According to r2SCAN, Mn5Ge3 [#193] has a compliances at 0 K (S11 + S12) of 3.64 1/TPa, a compliances at 0 K (S13) of -0.31 1/TPa and a compliances at 0 K (S33) of 4.46 1/TPa.
According to r2SCAN, SrHfO3 [#62] has a compliances at 0 K (S11) of 4.34 1/TPa, a compliances at 0 K (S22) of 3.91 1/TPa, a compliances at 0 K (S33) of 4.53 1/TPa, a compliances at 0 K (S12) of -0.78 1/TPa, a compliances at 0 K (S13) of -1.46 1/TPa and a compliances at 0 K (S23) of -1.08 1/TPa.
According to r2SCAN, chalcopyrite CuGaSe2 [#122] has a compliances at 0 K (S11 + S12) of 11.7 1/TPa, a compliances at 0 K (S13) of -6.81 1/TPa and a compliances at 0 K (S33) of 18.4 1/TPa.
At the r²SCAN+rVV10 level, GeTe2 [#122] shows a compliances at 0 K (S11 + S12) of 197.4 1/TPa, a compliances at 0 K (S13) of -126.2 1/TPa and a compliances at 0 K (S33) of 191.1 1/TPa.
According to r2SCAN, Sc3Co2Si3 [#63] has a compliances at 0 K (S11) of 5.02 1/TPa, a compliances at 0 K (S22) of 5.79 1/TPa, a compliances at 0 K (S33) of 4.68 1/TPa, a compliances at 0 K (S12) of -1.86 1/TPa, a compliances at 0 K (S13) of -0.52 1/TPa and a compliances at 0 K (S23) of -1.28 1/TPa.
According to r2SCAN, paratellurite (TeO2) has a compliances at 0 K (S11 + S12) of 11.4 1/TPa, a compliances at 0 K (S13) of -2.24 1/TPa and a compliances at 0 K (S33) of 12.3 1/TPa.
According to r2SCAN, Ti2InN [P63/mmc] has a compliances at 0 K (S11 + S12) of 4.27 1/TPa, a compliances at 0 K (S13) of -1.71 1/TPa and a compliances at 0 K (S33) of 5.25 1/TPa.
At the r2SCAN level, orthorhombic ZnSiN2 shows a compliances at 0 K (S11) of 3.06 1/TPa, a compliances at 0 K (S22) of 3.32 1/TPa, a compliances at 0 K (S33) of 2.48 1/TPa, a compliances at 0 K (S12) of -1.07 1/TPa, a compliances at 0 K (S13) of -0.36 1/TPa and a compliances at 0 K (S23) of -0.60 1/TPa.